RPBE ΔSCF on r2SCAN+rVV10 geometries run on pristine Pt(111), surface Pt atom (bonded to 9 Pt, and to Al of the adsorbate; level with the adsorbate-free surface's top heavy atom; one of 3 alike) beside reacted AlEt3 (split into C2H5Al (on Pt) and 2 × C2H5 (on Pt)), surface coverage 0.94 nm⁻² (remark: its lab check passed, but had no case like this; other products may be lower) finished: BE(Pt 4f7/2) relative to the Fermi edge with single-line experimental calibration = 71.07 eV, XPS chemical shift of Pt 4f7/2 from the substrate component = 0.01 eV